First-principles data

Ga on Mg's site next to Ga on Mg's site in MgO in Fm-3m (charge +1, spin 1/2, about C2v symmetry, nucleus: Mg with 6 O at 2.05 to 2.13 Å, 4.32 Å from the atom with the most spin, mean of 2 alike) was studied in PBEsol on HSE06 geometries (remark: this charge is never the stable one), where its quadrupole coupling eQVzz/h of ²⁵Mg equals -2.45 MHz and its net spin on the atom (in its Voronoi cell) equals 0.009 electrons.